Q: What does r2SCAN give for cubic Y-W-Au compound Y15WAu16 in Fm-3m?
A: The max. atomic moment is 2.14 Bohr magnetons, the volume magnetization μ0M is 0.04 T, the abs((N_↑ − N_↓)/(N_↑ + N_↓)) at EF is 15 % and the lowest energy among non-FM spin configurations, referenced to FM is 17 meV per magnetic atom.

Q: What does r2SCAN give for a (100) slab of monoclinic TlIn3S5 (thallium indium sulfide) in C2/m (remark: perhaps lowered by a distortion)?
A: The specific surface energy is 0.3 J/m2.